First-principles data

When the Be_C defect in 4H-SiC [P6_3mc] (C site with quasi-cubic stacking, spin magnetic moments of 2 μB in the +2 charge state and 3 μB in the +1 charge state, with the +2 state in a metastable atomic configuration) is calculated with DD-r²SCAN + one-dimensional multiphonon theory with HSE06 coupling (remark: it has rearranged away from the named sites; one charge is never the lowest (negative U); one vibration describes it poorly; such values missed their lab check badly, and real capture can be far faster), the σp(T = 300 K) for direct multiphonon capture of a hole at a defect of charge +1 is 5.6e-17 cm².
When the reaction Hf(NMe2)4 → C8H23HfN4* + H* (by C-H scission; Hf(NMe2)4 = tetrakis(dimethylamido)hafnium) at a full inhibitor layer of iodoethane (bound by EtI → C2H5* + I*; 2.7 per nm²) on clean (111) surface of copper (1.48 nm² surface unit cell) is calculated with r²SCAN+rVV10 (remark: not checked against measurements; a product has no bond to the surface, and might desorb; the inhibitors move aside, over an unknown barrier), the E(adsorbed products) − E(separated reactants) is 0.06 eV.
When beta-MoGe2 [I4/mmm] is calculated with r²SCAN + Boltzmann transport with electron-phonon scattering (remark: this method missed its lab check), the phonon-limited electrical resistivity along a at 295 K is 33.5 uOhm cm, the ρc(295 K), phonon-limited is 19.9 uOhm cm, the 295 K lattice-scattering resistivity ρph (harmonic mean over the three principal axes) is 27.3 uOhm cm and the electron mean free path λ at 295 K, from the ρλ product and the phonon-limited resistivity is 20.2 nm.
We ran rev-vdW-DF2 on ring-C6 adsorbed on Ir(211) (ring-C6: a ring of bare carbon atoms) and found that its Bader charge on the adsorbate (net) is -1.02 e, its ΔΦ_ads at an area of 1.09 nm² per adsorbate is -0.01 eV and its highest harmonic vibrational frequency of the adsorbate is 1266 cm⁻¹.
When the gas-phase reaction Ga(SiH3)Cl2 → Ga(SiH3)Cl + Cl is calculated with a collision-limit estimate on r²SCAN-D4//PBE0-D3(BJ) (remark: not checked against measurements), the upper bound on log10(k∞/s⁻¹) at 200 °C is -28.8, the upper bound on log10(k∞/s⁻¹) at 300 °C is -20.9 and the upper bound on log10(k∞/s⁻¹) at 400 °C is -15.3.
When the gas-phase ion-pair formation e⁻ + AlCl3(SMe2) → AlCl2(SMe2)⁺ + Cl⁻ + e⁻ is calculated with CCSD(T)//ωB97X-D3(BJ) (remark: not checked against measurements), the minimum energy thermochemically required for the reaction at 0 K is 7.73 eV.
When the gas-phase dissociative electron attachment e⁻ + GaMe2(OCH2CF3) → GaMe2 + OCH2CF3⁻ is calculated with ωB97M-V//ωB97X-D3(BJ) (remark: not checked against measurements), the minimum energy thermochemically required for the reaction at 0 K is 1.83 eV.
We ran ωB97M-V//ωB97X-D3(BJ) on the reaction of Al(C2H5)3 with CH3OH to form Al(C2H5)2(CH3O) and C2H6 in the gas phase and found that its ΔrH(298 K) is -152.7 kJ mol⁻¹, its molar Gibbs energy change on reaction at 100 °C and a pressure of 1 bar is -150.1 kJ mol⁻¹, its molar Gibbs energy change on reaction at 200 °C and a pressure of 1 bar is -149.3 kJ mol⁻¹, its molar Gibbs energy change on reaction at 300 °C and a pressure of 1 bar is -148.3 kJ mol⁻¹ and its molar Gibbs energy change on reaction at 400 °C and a pressure of 1 bar is -147.3 kJ mol⁻¹.
When the electron-induced loss of a singly charged oxygen cation from gas-phase AsOF3 leaving neutral AsF3 and 2 free electrons is calculated with CCSD(T)//ωB97X-D3(BJ) (remark: not checked against measurements), the minimum energy thermochemically required for the reaction at 0 K is 16.47 eV.
When Sn on Hf's site in monoclinic HfO2 [P21/c] (charge -1, spin 1/2, about C1 symmetry, nucleus: O with 2 Hf at 2.01 to 2.10 Å and 1 Sn at 2.06 Å, 2.06 Å from the atom with the most spin) is calculated with HSE06 hybrid DFT (remark: this charge is never the stable one), the ¹⁷O principal hyperfine coupling constant (smallest in magnitude) is -53.9 MHz, the intermediate-magnitude principal value of the ¹⁷O hyperfine tensor is -54.0 MHz, the ¹⁷O HFC principal value Aii (greatest in magnitude) is -82.4 MHz and the core spin-polarisation contribution to A_iso(¹⁷O) is 6.90 MHz.
We ran rev-vdW-DF2 on SiH3(NMe2) adsorbed on bare Pd(111) (coverage 0.95 per nm², reacted: split into SiC2H7N (on Pd) and 2 × H (on Pd), 2 Si-H bonds opened) and found that its shortest bond from adsorbate Si to surface Pd is 2.28 Å.
When splitting of chemisorbed NiCl2 into adsorbed NiCl and a chlorine adatom on Si-terminated NiSi2(111) is calculated with rev-vdW-DF2 (remark: this method missed its lab check; it probably has a faster way to split), the activation energy from the adsorbed reactant is 0.06 eV and the transition-state level on the energy profile, with the gas-phase reactant as zero is -3.12 eV.
We ran r2SCAN meta-GGA on wurtzite Al0.75Sc0.25N with substitutional Si (2.08% of cations) and substitutional C (2.08% of anions) (zero stress, one Al35Sc12SiCN47 special quasirandom structure (SQS)) and found that its static relative permittivity εr normal to c at constant strain is 9.19 and its c-axis static dielectric constant, strain-clamped is 12.24.
We ran DFT-LDA on lutetium-doped wurtzite Al0.75Sc0.25N (12.5% of cation sites) (σ = 0, Al30Sc12Lu6N48 SQS (one configuration), homogeneous P reversal, wurtzite → h-BN-like → inverted wurtzite) (remark: not checked against measurements) and found that its ΔEsw (switching barrier) is 59.6 meV per formula unit, its energy of the polarization-reversed state with respect to the starting state, for a fixed dopant arrangement is 7.4 meV per formula unit and its c-axis spontaneous polarization, half the polarization change on switching is 102.1 μC/cm2.
When wurtzite-type Al0.67Sc0.33N containing Hf at 6.25% of cation sites and charge-balancing cation vacancies at 2.08% of cation sites (σ = 0, Al28Sc16Hf3N48 SQS (one configuration), homogeneous P reversal, wurtzite → h-BN-like → inverted wurtzite) is calculated with r2SCAN meta-GGA (remark: not checked against measurements), the ΔEsw (switching barrier) is 64.7 meV per formula unit, the energy of the polarization-reversed state with respect to the starting state, for a fixed dopant arrangement is 8.4 meV per formula unit and the c-axis spontaneous polarization, half the polarization change on switching is 94.9 μC/cm2.
We ran DD-PBE0 on HSE06 geometries on the Cr_Si defect in alpha-quartz SiO2 [P3_221] (charge +1, spin 1/2, about C2 symmetry, nucleus: Si with 4 O at 1.59 to 1.69 Å, 3.15 Å from the atom with the most spin, mean of 2 alike) and found that its site spin magnetisation (Voronoi-cell integration) is 0.003 electrons.
We ran r²SCAN+rVV10 on the reaction Si-C + H2 → Si-H + H-C of one molecule with one Si-C bond in a-SiBCN containing 8 at.% H (Si28B24N54C8H10 cell) (at one 1.77 Å bond picked for a low transition state and for a low product, with the attacked Si bonded to 2 N and 1 C, and the leaving C to 1 B and 2 Si at angles of 110° and 117° to the bond) (remark: the glass is a bond-switching model; this glass's gap and easiest reactions may be those of defects) and found that its calculated Γ-point band gap of the cell before the molecule is introduced is 2.67 eV and its calculated band gap Eg of the simulation cell (Γ point, pre-reactive complex) is 2.65 eV.
We ran r2SCAN meta-GGA on the C_Al defect in α-Al2O3 [R-3c] (most favourable atomic arrangement for each defect charge) (remark: not checked against measurements) and found that its Ω_rel at q = 0 is -0.2 Å³.
When the reaction AlH3Br* → AlH2Br* + H* on W(110) is calculated with harmonic transition-state theory on optB88-vdW//rev-vdW-DF2 (remark: the same calculation in rev-vdW-DF2 missed its lab check on barriers), the log10 of the forward rate coefficient in s⁻¹ at 200 °C is 12.7, the log10 of the forward rate coefficient in s⁻¹ at 300 °C is 12.7, the log10 of the forward rate coefficient in s⁻¹ at 400 °C is 12.8 and the 300 °C reverse rate constant per site at unit coverages, log10(k/s⁻¹) is 10.8.
We ran r²SCAN+rVV10 on the reaction GeH4(g) + Cl* → H* + GeH3Cl(g) (exchange with a surface group; the two bonds swap partners) at a surface Si atom on chlorine-covered silicon (001)-2×1 surface with its in-plane lattice parameter changed by −1.5% (surface cell area 2.29 nm²) (remark: not checked against measurements; includes a rearrangement after desorption) and found that its energy required to desorb the gaseous product is -0.12 eV.
When the Fe_Ga defect in monoclinic InGaZnO4 [P2/m] (ordered-cation model, N↑ − N↓ equivalent to 4 μB at q = +1 and 5 μB at q = 0) is calculated with HSE06 hybrid DFT (remark: such values missed their lab check), the emission linewidth at 0 K for electron capture by the +1 charge state is 0.61 eV.
When orthorhombic LiSr2Ge3 [Pnnm] (after r2SCAN structural relaxation, unit cell with c < a < b) is calculated with HSE06 + Boltzmann transport with a constant relaxation time (remark: the same calculation in r2SCAN missed its lab check on Hall coefficients for a constant mean free path; so anisotropic that a polycrystal's value can lie far from the mean; numerically unsure, as it hardly conducts in one direction), the ordinary Hall effect (OHE) coefficient in a weak a-axis magnetic field at 295 K (negative for electrons) is 8.20 ×10⁻¹⁰ m³/C, the ordinary Hall effect (OHE) coefficient in a weak b-axis magnetic field at 295 K (negative for electrons) is 15.7 ×10⁻¹⁰ m³/C, the ordinary weak-field Hall coefficient at 295 K with the field along the c axis (negative for electron-like carriers) is 25.7 ×10⁻¹⁰ m³/C and the orientationally averaged weak-field ordinary Hall coefficient at 295 K is 16.5 ×10⁻¹⁰ m³/C.
We ran rev-vdW-DF2 on an ordered monolayer of the sulfonic acid C18H38O3S (R-SO3H → RSO3* + ½ H2, R = octadecyl) on pristine (0001) facet of Co (areal density 3.17 nm⁻², 1-molecule supercell) (remark: this kind of calculation missed its lab check; such changes were mostly too negative) and found that its work function change upon coating is -0.14 eV.
When a Ga atom (bonded to 5 O; 3.97 Å from the defect) at interstitial H (charge -1; as a hydroxyl; nearest metals Zn at 2.1 Å, In at 2.4 Å, Zn at 2.5 Å, Zn at 2.6 Å and Zn at 2.9 Å) in amorphous multicomponent oxide with In, Ga and Zn cations in a mole ratio of 5:1:6 is calculated with HSE06 on r²SCAN geometries (remark: such values missed their lab check; a learned potential made the glass; the structure isn't a minimum in HSE06; it may ionize in a larger cell; metals trap two of the electrons, and in HSE06 such forms are almost never as stable as charge +1; includes a lasting rearrangement of the glass), the ⁷¹Ga quadrupole coupling C_Q (eQV_zz/h) is 10.5 MHz.
We ran DFT (PBEsol) on hexagonal LaHg3 [P6_3/mmc] (geometry optimized at the r²SCAN level) and found that its ballistic conductance per unit area across the (0001) plane is 0.490 ×10¹⁵ S/m², its ballistic conductance per unit area across the (10-10) plane is 0.495 ×10¹⁵ S/m², its ballistic conductance per unit area across the (11-20) plane is 0.504 ×10¹⁵ S/m² and its ballistic conductance per unit area across the (10-11) plane is 0.488 ×10¹⁵ S/m².
We ran ωB97M-V/SMD//B3LYP-D4 on the aqueous oxidation of the Si-C bond of SiF3-CH3 (a cluster model of a low-k organosilicate) by peracetic acid (stepwise oxidation mechanism, 3 additional explicit waters, etchant concentration 1 mol/L) (remark: this method missed its lab check) and found that its electronic energy ΔE of the prereaction complex referenced to the free reactants is -23.4 kJ mol⁻¹, its electronic energy of the first transition state relative to the separated reactants (2 Si-O bonds form and H transfer) is 23.9 kJ/mol, its electronic energy ΔE of the addition intermediate referenced to the free reactants is -11.6 kJ mol⁻¹ and its relative electronic energy of the product complex (separated reactants set to zero) is -383.3 kJ mol⁻¹.
When a shorted capacitor of wurtzite AlN (0001) between W(110) electrodes (12 cation planes thick, bcc W strained to fit the film, abrupt single-domain model) is calculated with RPBE on r²SCAN+rVV10 geometries (remark: the same calculation in r2SCAN+rVV10 missed its lab check; includes any change in the interface's bonding), the ΔΦB for electrons (P away from electrode − P toward electrode) is -0.85 eV.
When CpH adsorbed on N-terminated ε-TaN(10-11) is calculated with optB88-vdW//rev-vdW-DF2 (remark: the same calculation in rev-vdW-DF2 missed its lab check), the adsorption energy E_ads (negative = bound) is -2.64 eV and the reaction energy of formation from gaseous CH4 and gaseous H2 is 3.34 eV.
We ran r2SCAN meta-GGA on the 98 O atoms in amorphous multicomponent oxide with In, Ga and Zn cations in a mole ratio of 2:2:1 (sample 2, generated by quenching, no defect introduced) (remark: not checked against measurements; a learned potential made the glass) and found that its standard deviation of per-atom O 1s binding-energy shifts in the initial-state approximation is 0.36 eV, its most negative initial-state O 1s XPS chemical shift from the mean binding energy is -1.02 eV and its highest O 1s binding energy shift from the atoms' average in the initial-state approximation is 0.96 eV.
We ran transition-state theory on rev-vdW-DF2//r²SCAN+rVV10 on the reaction N-H* + MoO2Cl2 → N-MoO2Cl* + HCl at a full inhibitor layer of butyltrihydroxysilane (bound by Si(nBu)(OH)3 + NH2* → SiC4H11O3* + NH3; 3.4 per nm²), less one molecule per cell, on amorphous Si3N4 with 4.3 NH2 and 4.3 NH per nm² (1.16 nm² cell, gas at 10 Pa) (remark: not checked against measurements; an unconfirmed saddle; its edge-sharing tetrahedra may be unusually reactive; one patch of a glass that a learned potential made; the reference layer relaxed to a lower form; the slab has a lower form; with estimated vibrations) and found that its Arrhenius activation energy of the surface reaction starting from the adsorbed state at 400 °C is 0.30 eV, its decadic logarithm of the rate coefficient in s⁻¹ for reaction out of the adsorbed state at 400 °C is 11.0 and its log10 of the reactive uptake coefficient at 400 °C is -2.2.
When oxygen vacancy in amorphous indium–gallium–zinc oxide (In:Ga:Zn atomic ratio 4:1:1) (174-atom cell, configuration 6, Fermi energy at the conduction band edge, ½O2 reference) is calculated with HISS (remark: a learned potential made the glass; not checked against measurements), the formation energy of the energetically most favourable site, charge +2 is 2.52 eV and the formation energy of the energetically most favourable site, charge 0 is 2.49 eV.
We ran transition-state theory on optB88-vdW//r²SCAN+rVV10 on the reaction Ru(dmbd)(CO)3 → C9H9O3Ru* + H* (by C-H scission; Ru(dmbd)(CO)3 = tricarbonyl(2,3-dimethylbutadiene)ruthenium) at a full inhibitor layer of ethanol (bound by EtOH → C2H5O* + ½ H2; 5.7 per nm²) on clean (0001) surface of ruthenium (surface cell area 1.57 nm², p = 10 Pa) (remark: not checked against measurements; an unconfirmed saddle; the inhibitors move aside, over an unknown barrier; with estimated vibrations) and found that its decadic logarithm of the rate coefficient in s⁻¹ for reaction out of the adsorbed state at 250 °C is -6.8.